Calculated properties

Q: What does DFT-PBEsol give for WMo2Si6 in C222, orthorhombic (+1.6% uniaxial strain along [010])?
A: The maximum distance from Mo to its first-shell neighbors is 2.678 Å and the ⟨ε⊥⟩ is -0.297 %.

Experiment gives unstrained SiO2 (hexagonal) a density of 2650 kg/m³ (298 K).
Task: estimate the DFT-r2SCAN result for SiO2 in I4/mmm, tetragonal (-1% uniaxial strain along [100]).
Answer: c lattice constant 5.232 Å, density 1.913 g/cm³, average nearest-neighbor distance ⟨dNN⟩ 1.603 Å, smallest first-neighbour distance of silicon 1.601 Å, maximum distance from Si to its first-shell neighbors 1.610 Å and ⟨ε⊥⟩ 0.384 %

Q: What does DFT-PBE give for HfZr2WF12 in R-3m, rhombohedral?
A: The calculated band-gap energy is 0.0 eV.

Q: What does LDA+U give for Rb2AuCuO4 in Amm2, orthorhombic?
A: The min. optical phonon freq. at Γ (imag. as negative) is 70.24 cm⁻¹.

Q: What does DFT (LDA) give for TaCo2 in Fd-3m, cubic?
A: The net magnetization is 0.0 μB per atom.

Q: What does PBE+U give for Fe2V2O7 in Fdd2, orthorhombic?
A: The largest atomic spin magnetic moment is 3.720 μB.

Task: estimate the PET-OMAD-S (machine-learned potential) result for ZnHgSSe in P3m1, trigonal (at 1.5 GPa).
Answer: volume per atom 23 A^3/atom

Q: What does revPBE give for BaHfNi4Al6 in P6/mmm, hexagonal?
A: The DOS near EF (about ±0.4 eV) is 0.588 states/eV per atom.